{"formula": "FeOTe", "sg": "Cmmm", "xc": "r²SCAN", "⟨μ_spin(Fe)⟩ including induced moments [Bohr magnetons]": 4.16}
{"formula": "Zn2AgLa2", "sg": "C2/m", "xc": "r²SCAN", "electric field gradient Vzz at Ag [×10²¹ V/m²]": 11.4, "asymmetry parameter η of the Ag EFG tensor": 0.28}
{"formula": "ordered Hf1.5Ti0.5Ru", "sg": "P4/mmm", "xc": "r²SCAN", "second-order elastic constant C11 [GPa]": 320, "second-order elastic constant C12 [GPa]": 88.8, "second-order elastic constant C13 [GPa]": 98.4, "second-order elastic constant C33 [GPa]": 215, "second-order elastic constant C44 [GPa]": 81.6, "second-order elastic constant C66 [GPa]": 63.1}
{"formula": "YPd4", "sg": "Imma", "xc": "r²SCAN", "cell volume per atom [A^3/atom]": 17.0}
{"formula": "Ga5Ni2Zr4", "sg": "P2/m", "xc": "r²SCAN", "Zr 4d orbital occupancy per atom": 3.1, "occupied Zr 4d band centre relative to EF [eV]": -2.24, "Ni 3d orbital occupancy per atom": 8.8, "occupied Ni 3d band centre relative to EF [eV]": -2.47, "Ga 4s orbital occupancy per atom": 1.1, "occupied Ga 4s band centre relative to EF [eV]": -6.62}
{"formula": "GeSe2F5", "sg": "C2/m", "xc": "r2SCAN+rVV10", "second-order elastic constant C46 [GPa]": 16.4}
{"formula": "Nb4C2SbAs", "sg": "P-6m2", "xc": "r²SCAN", "remark": "metallic, and in good metals electrons carry most of the heat", "bulk/shear modulus ratio": 1.88, "longitudinal sound velocity [km/s]": 6.42, "S-wave velocity VS [km/s]": 3.58, "vm [km/s]": 3.99, "θ_Debye [K]": 480, "minimal lattice thermal conductivity (k_min) [W/m-K]": 1.2}
{"formula": "MgSnVCl6", "sg": "P-31c", "xc": "r2SCAN+U", "conduction-band effective mass parallel to the ab plane [m0]": 1.6, "electron mass parallel to the c-axis [m0]": 0.97}
{"formula": "BiZr4SbAs2", "sg": "P-6m2", "xc": "r²SCAN", "As 4p orbital occupancy per atom": 3.7, "occupied As 4p band centre relative to EF [eV]": -4.04}
{"formula": "Al7Hf6", "sg": "R-3m", "xc": "r²SCAN", "mean Bader atomic volume of hafnium [Å3]": 18.4, "mean Bader atomic volume of aluminum [Å3]": 18.0}
{"formula": "NbLuO4", "sg": "P2/c", "xc": "r2SCAN shifted to the HSE06 gap", "index of refraction at 589 nm for light polarized 9° from the c-axis": 2.14, "RI at 589 nm (along b)": 2.16, "refractive index at 589 nm nearly normal to the bc plane": 2.27}
{"formula": "MgIBr", "sg": "C2/m", "xc": "r2SCAN+rVV10 shifted to the HSE06 gap", "zero-frequency electronic refractive index": 1.96, "ε∞": 3.84, "n at 589 nm": 2.01, "optical birefringence (λ → ∞)": 0.032, "birefringence at 589 nm": 0.037, "V-number": 28}
{"formula": "SrPtCuAs2", "sg": "P4/nmm", "xc": "r²SCAN", "Pt 5d orbital occupancy per atom": 8.9, "occupied Pt 5d band centre relative to EF [eV]": -3.98, "Cu 3d orbital occupancy per atom": 9.8, "occupied Cu 3d band centre relative to EF [eV]": -2.87, "As 4s orbital occupancy per atom": 1.7, "occupied As 4s band centre relative to EF [eV]": -11.35}
{"formula": "NiFeCr2", "sg": "Pmmm", "xc": "r²SCAN", "(ρλ)_max (worst transport axis) [×10⁻¹⁶ Ω m²]": 16.0, "spin polarization of the current [%]": -33}
{"formula": "PdCo2Y4", "sg": "Cm", "xc": "r²SCAN", "net spin moment [Bohr magnetons per atom]": 0.00}
{"formula": "RhNiNb2", "sg": "P4/mmm", "xc": "r²SCAN", "electronic DOS at the Fermi energy [per eV per atom]": 0.89}
{"formula": "Zr3Ba4S10", "sg": "I4/mmm", "xc": "r2SCAN+rVV10 shifted to the HSE06 gap", "refractive index perpendicular to the c axis at 589 nm": 3.17, "refractive index nc at 589 nm": 3.23}
{"formula": "SnIn5Pd6", "sg": "Cmmm", "xc": "r²SCAN", "(ρλ)_max (worst transport axis) [×10⁻¹⁶ Ω m²]": 12.7}
{"formula": "V2Cu3Bi4O14", "sg": "P-1", "xc": "r²SCAN", "electron m* (∥ b) [m0]": 7.9, "electron effective mass at 25° from [101] [m0]": 31}
{"formula": "Pt9NiFe2", "sg": "P4/mmm", "xc": "r2SCAN + spin-orbit coupling", "magnetocrystalline anisotropy energy per unit volume [MJ/m³]": -1.23, "E_MAE [meV per magnetic atom]": -0.45, "spin part of the magnetisation [T]": 0.74}
{"formula": "Ir3Sr4C5", "sg": "C2/m", "xc": "r²SCAN", "avg. Bader charge (Sr) [e]": 1.45, "avg. Bader charge (Ir) [e]": -0.45, "avg. Bader charge (C) [e]": -0.89}
{"formula": "Pd2Sc3Si4", "sg": "C2/m", "xc": "r²SCAN", "second-order elastic constant C44 [GPa]": 67.1, "second-order elastic constant C55 [GPa]": 58.0, "second-order elastic constant C66 [GPa]": 90.2, "second-order elastic constant C15 [GPa]": -22.1, "second-order elastic constant C25 [GPa]": 4.2, "second-order elastic constant C35 [GPa]": -23.4}
{"formula": "PdF2", "sg": "Pbca", "xc": "r²SCAN", "second-order elastic constant C44 [GPa]": 2.1, "second-order elastic constant C55 [GPa]": 15.3, "second-order elastic constant C66 [GPa]": 34.5}
{"formula": "IrRhMg2O8", "sg": "Cmmm", "xc": "r²SCAN", "cell volume per atom [A^3/atom]": 10.8}
{"formula": "PtCuTe4", "sg": "P2/m", "xc": "r2SCAN+rVV10", "compression modulus [GPa]": 52}
{"formula": "PuRbSe4", "sg": "P4/nbm", "xc": "r2SCAN+rVV10", "mean energy of the filled selenium 4p states measured from the valence band edge [eV]": -2.88}
{"formula": "CrBaAsO6", "sg": "P312", "xc": "r2SCAN+U", "mean Bader atomic volume of barium [Å3]": 25.1, "mean Bader atomic volume of chromium [Å3]": 6.3, "mean Bader atomic volume of arsenic [Å3]": 6.0, "mean Bader atomic volume of oxygen [Å3]": 14.1}
{"formula": "Fe4SrO8", "sg": "P-1", "xc": "r2SCAN+U", "shortest Fe–O distance [angstrom]": 1.83, "shortest Sr–O distance [angstrom]": 2.54}
{"formula": "Sn3La6N2", "sg": "I4/mmm", "xc": "r²SCAN", "shear elastic modulus [GPa]": 28.6, "modulus of elasticity [GPa]": 73.5, "negative ratio of transverse to axial strain": 0.28, "mass per unit volume [g/cm³]": 6.13, "modulus of hydrostatic compression [GPa]": 56.5, "AU": 0.51}
{"formula": "C2H2N8O3Pb", "sg": "C2/c", "xc": "r2SCAN+rVV10", "shortest O–H distance [angstrom]": 0.98, "shortest O–N distance [angstrom]": 1.30, "smallest nitrogen–nitrogen separation d_min [angstrom]": 1.31, "shortest C–N distance [angstrom]": 1.33, "shortest Pb–O distance [angstrom]": 2.46}
{"formula": "C9H12LiNO3", "sg": "P-1", "xc": "r2SCAN+rVV10", "distance to the convex hull [meV per atom]": 161, "energy of cohesion [eV per atom]": 4.72, "mass per unit volume [g/cm³]": 1.41}
{"formula": "Zn5Ni6La3", "sg": "Immm", "xc": "r²SCAN", "Zn 3d orbital occupancy per atom": 9.9, "occupied Zn 3d band centre relative to EF [eV]": -7.30}